Calculated properties

SiC (space group P63mc), Sc on Si's site at the Si core of the basal 90° Shockley partial, 4H polytype, Burgers vector 1/3⟨1-100⟩, line along ⟨11-20⟩, glide plane (0001), core structure: glide set, with the single-period reconstruction, one defect per 12.3 Å of line | HSE06 on r2SCAN geometries (remark: the same calculation in r2SCAN missed its lab check in Si; the clean core has a lower form, which was corrected for) | binding energy to the dislocation (positive = attractive) at a Fermi level 0.76 eV above the VBM: 2.78 eV | binding energy to the dislocation (positive = attractive) at a Fermi level 2.61 eV above the VBM: 1.28 eV
Si (space group #227), Hf on Si's site at the 30° Shockley partial, Burgers vector 1/6⟨112⟩, line along ⟨110⟩, glide plane (111), core structure: glide set, with its core atoms paired along the line, one defect per 15.4 Å of line | r²SCAN (remark: this method missed its lab check) | segregation energy to the dislocation for charge state 0, sign chosen so that positive means attraction: 1.12 eV
InP (space group #216), O on P's site at the P core of the perfect 60° dislocation, Burgers vector 1/2⟨110⟩, line along ⟨110⟩, glide plane (111), core structure: glide set, with a 5/7 ring and a single period, one defect per 16.7 Å of line | HSE06 on r2SCAN geometries (remark: the same calculation in r2SCAN missed its lab check in Si; includes the potential of a charged line, which depends on the cell) | binding energy to the dislocation (positive = attractive) at a Fermi level 0.81 eV above the VBM: 1.90 eV | binding energy to the dislocation (positive = attractive) at a Fermi level 1.2 eV above the VBM: 1.84 eV